Q: What does optB86b-vdW give for the Mo_Ni^{0} defect (site 3 of 3) in MoNi7 in P-6m2 (24-atom cell)?
A: The mean density of states in a window of roughly ±0.4 eV centred on EF is 1.312 states/eV per atom.

Task: estimate the PBEsol result for the Hf_Ta defect (3-fold site) in Ta3AlC2 MAX phase (4.17% Hf).
Answer: mean density of states in a window of roughly ±0.4 eV centred on EF 0.238 states/eV per atom

Task: estimate the mBEEF result for a (110) film of Mg2Sc2MnS6 (about 10 Å thick (on the ordered crystal's own axes), with Te for the outermost S).
Answer: computed energy band gap 1.3 eV

Q: What does r2SCAN give for the V_Fe^{0} defect (next to 1 Co and 11 Ni) in Fe4CoNi11 in C2/m (48-atom cell)?
A: The mean density of states in a window of roughly ±0.4 eV centred on EF is 0.558 states/eV per atom, the spin polarization around the Fermi energy is -52.52 %, the M_tot per cell is 62.12 Bohr magnetons and the largest on-site spin moment is 3.174 Bohr magnetons.

Task: estimate the PBEsol result for the Sb_Ga^{0} defect (next to 2 P and 2 Sb) in InGaPSb in Pmm2 (32-atom cell, from the pure elements).
Answer: formation enthalpy 1.4 eV

Q: What does r2SCAN give for the Mo_Ti^{0} defect in TiMoSn in I4/mmm (30-atom cell, from the pure elements)?
A: The formation enthalpy is 0.9 eV.

Task: estimate the r2SCAN result for the trichromium dicarbide(0001) surface in R-3c (9.1 Å film).
Answer: surface energy 2.9 J/m2

Task: estimate the BEEF-vdW result for the Pt6Ga8Ge(10-11) surface in R-3 (11.8 Å film).
Answer: work function Φ 4.8 eV

Task: estimate the r2SCAN+D3(BJ)-ATM result for the TiCu2(100) surface in Cmcm (15.7 Å film).
Answer: surface energy 2.6 J/m2

Task: estimate the PBEsol result for the SrZnIn2Sn(100) surface in I4mm (7.1 Å film).
Answer: work function Φ 3.8 eV

Task: estimate the r2SCAN result for the fluorite protactinium(IV) oxide(110) surface (3.8 Å film).
Answer: work function Φ 2.3 eV

Task: estimate the r2SCAN result for the RuAl2(001) surface in I4/mmm (8.4 Å film).
Answer: surface energy 1.8 J/m2

Task: estimate the PBEsol result for the V_Ga^{0} defect (site 1 of 2) in In4Ga2AlAs7 in Cm (42-atom cell, from the pure elements).
Answer: formation enthalpy 2.8 eV

Q: What does r2SCAN give for Mn2GeS4 in I4_1/amd?
A: The mean density of states in a window of roughly ±0.4 eV centred on EF is 0.523 states/eV per atom, the spin polarization around the Fermi energy is 20.26 % and the largest on-site spin moment is 3.672 Bohr magnetons.
Measurements on Mn2GeS4 (orthorhombic, Pnma) find an ordered moment of 4.7 μB (for Mn, 4.2 K).

Q: What does HSE06 give for the V_Te^{0} defect (site 2 of 7) in Cd2Zn5Te7 in R3m (42-atom cell, from the pure elements) (remark: doubtful: it includes the strain energy of another functional's geometry)?
A: The formation enthalpy is 3.3 eV.

Task: estimate the r2SCAN result for the Al_Zn defect (site 1 of 3) in Sr2Pd3CuZn4 in P-4m2 (25% Al).
Answer: mean density of states in a window of roughly ±0.4 eV centred on EF 0.395 states/eV per atom

Task: estimate the PBEsol result for the MnNiCu2(100) surface in I-4m2 (5.4 Å film).
Answer: surface energy 2.2 J/m2

Task: estimate the SevenNet-l3i5 (machine-learned potential) result for the Ir_Nb defect (6-fold site) in hexagonal perovskite Ba5Nb4O15 (1 in 4).
Answer: substitutional energy 7.2 eV

Q: What does PBEsol give for LaPtAuAl5 in Imm2?
A: The computed energy band gap is 0.0 eV.

Q: What does OFR2 give for the C_N defect in Zr3AlN2 in P6_3/mmc (1 in 12) (remark: doubtful: it includes the strain energy of another functional's geometry)?
A: The substitutional energy is 1.8 eV.

Q: What does PBEsol give for SrNi2Ga2 in P4/nmm?
A: The E_form is -0.4 eV per atom.

Q: What does r2SCAN give for the Sb_Bi defect in LaCu2BiO2Se2 in P4mm (1 in 4)?
A: The length of lattice vector a is 3.979 Å, the unit-cell edge length c is 8.915 Å, the average distance from the dopant site to its 4 nearest neighbors is 2.157 Å and the volume change per atom is -0.571 %.

Task: estimate the mBEEF result for potassium trifluorostannate(II) in R-3.
Answer: hole conductivity effective mass (directional harmonic mean) 2.829 m0

Q: What does r2SCAN+rVV10 give for the Al_Ni defect in Hf4NiSi in P4/mcc (1 in 4)?
A: The mean density of states in a window of roughly ±0.4 eV centred on EF is 0.878 states/eV per atom.

Q: What does HISS give for the CaRhSi(100) surface in P4/nmm (8.2 Å film) (remark: doubtful: it includes the strain energy of another functional's geometry)?
A: The surface energy is 1.2 J/m2.

Q: What does HSE06 give for CrV2MoN4 in P3m1?
A: The mean density of states in a window of roughly ±0.2 eV centred on EF is 0.323 states/eV per atom.

Task: estimate the PBEsol+D3(BJ) result for the V_Sb^{0} defect in Bi2Sb2Se3Te3 in C2/m (30-atom cell, from the pure elements) (remark: doubtful: it includes the strain energy of another functional's geometry).
Answer: formation enthalpy 2.8 eV

Task: estimate the HSE06 result for the dinickel boride(001) surface in Pnma (6.2 Å film).
Answer: computed energy band gap 0.0 eV
When bulk Ni2B (I4/mcm) is measured, the band gap is 0 eV (metallic, no gap).

Q: What does SOGGA give for Mg2CuAs2O8 in P-1?
A: The computed ε(lowest unoccupied) − ε(highest occupied) is 0.804 eV.

Q: What does r2SCAN+SOC give for Ta3Sn in Pm-3n?
A: The mean density of states in a window of roughly ±0.4 eV centred on EF is 0.949 states/eV per atom.

Task: estimate the HSE06 result for the Hf_Y defect (8-fold site) in Y5Ge3 in P6_3/mcm (1 in 20).
Answer: substitutional energy 0.8 eV

Q: What does r2SCAN+rVV10 give for W2Te5Se in P1?
A: The mean density of states in a window of roughly ±0.4 eV centred on EF is 0.381 states/eV per atom and the ΔE_mix vs. Cmcm WTe3 and Cmcm WSe3 is 17.52 meV/atom.